Simulation summary

We ran DFT (PBEsol) on randomly distributed Ta_Ti substitutional defects in titanium disilicide (Fddd) (concentration 9% on the titanium sublattice, 2.9 per 100 sites overall) and found that its N(E_F) is 0.35 states/(eV atom).
When the Cd(Li) defect in ferroelectric lithium tantalate (R3c) (chemical potentials referenced to the elemental phases) is calculated with rev-vdW-DF2 with HSE06 band edges (remark: not checked against measurements), the midgap formation energy is 2.34 eV and the favoured charge state with the Fermi energy at the middle of the band gap is 1 e.
We ran LAK on r2SCAN geometries on an O atom (bonded to 2 In and 2 Ga at 1.95 to 2.39 Å) in indium gallium oxide (amorphous, 1 In per 2 Ga) (non-defective cell, melt-quench realization 3) (remark: such values missed their lab check; a learned potential made the glass) and found that its nuclear quadrupole coupling constant C_Q of ¹⁷O is -2.39 MHz.
When Si on Al's site next to interstitial N in wurtzite AlN (P63mc) (charge +1, spin 1/2, about Cs symmetry, nucleus: Al with 5 N at 1.90 to 2.17 Å, 2.17 Å from the atom with the most spin) is calculated with PBEsol on HSE06 geometries, the Voronoi spin population of the atom is -0.001 electrons.
When an In atom (bonded to 6 O; to 5 O without the defect; 2.68 Å from the defect) at interstitial H (charge -1; as a hydroxyl; nearest metals In at 2.4 Å, Zn at 2.5 Å, In at 2.7 Å, In at 2.9 Å and In at 2.9 Å) in amorphous In-Zn oxide (In:Zn = 5:1) is calculated with DFT (r2SCAN) (remark: not checked against measurements; a learned potential made the glass; it may ionize in a larger cell; metals trap two of the electrons, and in HSE06 such forms are almost never as stable as charge +1; without the cell's charged background, about 0.2 eV higher per unit of positive charge; with the core hole its sign may differ), the ΔE_B(In 1s, initial state) with respect to the pristine-film In average is 0.22 eV and the initial-state In 1s core-level binding energy shift relative to the same atom in the defect-free structure is -0.10 eV.
We ran r2SCAN+rVV10 on a C atom (bonded to O and Co, and to Ir of the surface; one of 2 alike) of intact adsorbed CoCp(CO)2 on 0.25 ML O(fcc)/Ir(111)-(2×2) (at a coverage of 0.98/nm²) (remark: at best metastable, as a reacted form is lower; a bond of the surface opens) and found that its internuclear distance of the carbon-oxygen bond is 1.18 Å, its internuclear distance of the carbon-cobalt bond is 1.94 Å, its C–Ir bond length to the surface is 1.95 Å and its height above the topmost non-hydrogen atom of the adsorbate-free surface is 0.8 Å.
When an In atom (bonded to 5 O; to 6 O without the defect; 2.67 Å from the defect) at an O vacancy (charge +2; the missing O was bonded to 3 In and 1 Zn; nearest metals Zn at 2.4 Å, In at 2.4 Å, In at 2.5 Å, In at 2.7 Å and In at 2.9 Å) in amorphous phase of In-Ga-Zn-O with 1:3:6 cation stoichiometry is calculated with LAK on r2SCAN geometries (remark: such values missed their lab check, which had only other elements; a learned potential made the glass; includes a lasting rearrangement of the glass), the quadrupole coupling constant C_Q of ¹¹⁵In is 250 MHz.
We ran HSE06-D3(BJ)//r2SCAN+rVV10 on a neutral As atom on C's site in H-covered C(111) diamond (slab model with a 0.88 nm² lateral cell) (remark: r2SCAN+rVV10 missed its lab check; a carrier lies partly on the slab's underside; its electronic state is in doubt) and found that its segregation energy from layer 8 to the first subsurface layer (negative if favourable) is -1.59 eV, its 8th-to-3rd-layer segregation energy (negative if favourable) is -0.59 eV, its E_seg, L8 → L4 (negative if favorable) is -0.15 eV and its E_seg(8→1) with the site's H desorbed as ½ H2 (negative = favourable) is -5.75 eV.
We ran rev-vdW-DF2 on SiH2I2* on CoSi2(111) (Si-terminated) with 9.0 Cl per nm² pre-adsorbed (slab area 1.12 × 10⁻¹⁴ cm² per cell) (remark: the surface itself rearranges; may include a further rebuilding of the surface) and found that its d(I–Si) in the adsorbate is 2.45 Å and its d(Si–H) in the adsorbate is 1.49 Å.
We ran BEEF-vdW on rev-vdW-DF2 geometries on an ordered monolayer of the thiol C12H10S (R-SH → RS* + H*, R = biphenyl-4-yl, H* on a surface anion) on clean GaN(10-10) surface (remark: not checked against measurements; a small difference, which magnifies errors) and found that its grafting energy per additional molecule between grafting densities of 2.43 and 3.04 nm⁻² (negative = favourable) is -3.3 eV and its grafting energy per additional molecule between grafting densities of 3.04 and 4.06 nm⁻² (negative = favourable) is -2.5 eV.
When H-passivated 4H-SiC(000-1), one H on each outermost C, after 1.0 HF per nm² have been taken up (periodic surface cell, 0.98 nm² in area) is calculated with r2SCAN+rVV10 (remark: a rebuilt layer, which a real surface needn't reach; on the hexagonally stacked one of this polytype's two terraces), the mean net atomic charge (Bader) of added F with 1 Si neighbors is -0.89 e and the mean F-Si bond distance for added F coordinated to 1 Si is 1.626 Å.
We ran RPBE on r2SCAN geometries on interstitial Ga in NbSi2 (P6222) (remark: not checked against measurements; it pushes an atom of Si off its site) and found that its heat of solution of Ga from bulk gallium is 3.55 eV.
When the reaction AlH3(N(CH3)3)* → AlH3* + N(CH3)3* on Al-terminated θ-CuAl2(001) precovered with 2.2 hfac per nm² (1.83 nm² cell, hfac: hexafluoroacetylacetonate) is calculated with harmonic transition-state theory on optB88-vdW//rev-vdW-DF2 (remark: the same calculation in rev-vdW-DF2 missed its lab check on clean surfaces' barriers; the surface itself rearranges; the layer rearranges into a lower form than its reference; the layer has a lower arrangement that the search missed; counts from the reactant's rearranged layer; the search may have missed a lower arrangement of the layer; no saddle, and the path may rise further; may be too fast, as any rise to the separated fragments isn't counted), the log10(k_f/s⁻¹) at 200 °C is 4.7, the log10(k_f/s⁻¹) at 300 °C is 6.4 and the log10(k_f/s⁻¹) at 400 °C is 7.6.
We ran HISS on an N vacancy near the interface of Si3N4 on the polar faces of GaN (3.7 Å into the amorphous Si3N4 from interface 2, the N face, (000-1), of GaN against Si3N4, at a site bonded to 3 Si) (remark: one site in one model; shallow levels aren't counted; includes a wider rearrangement of the stack; the carrier is trapped on other atoms nearby) and found that its stable defect charge at E_F − E_V = 0, with E_V that of GaN is 3 e and its q (E_F at GaN CBM) is -1 e.
When nitrogen on the oxygen site near the Al2O3/GaN(0001) interface (in a-Al2O3, 1.1 Å from interface 1 with the Ga face (0001) of GaN, bonded to 2 Al and 1 Ga) is calculated with hybrid DFT (HSE06) (remark: one site in one model), the net magnetic moment (spin only) in charge state -1 is 0.00 Bohr magnetons, the minimum bond length at the N atom (N–Al bond), charge state -1 is 1.782 Å and the intrinsic atomic orbital (IAO) partial charge of N in charge state -1 is -1.04 e.
We ran r2SCAN on r2SCAN+rVV10 geometries on the reaction Si-O + HCl → Si-Cl + H-O of one molecule with one Si-O bond in a-SiO2 after densification (attack at the Si of one SiO4 unit, 1.63 Å bond taken as typical, leaving O shared by 2 Si with a bridging angle of 124°) (remark: the same calculation in r2SCAN+rVV10 missed its lab check on reaction energies; the glass is a bond-switching model; the attacked bond doesn't fully break) and found that its Δ_rE relative to the infinitely separated molecule and glass, negative if exoergic is 2.14 eV.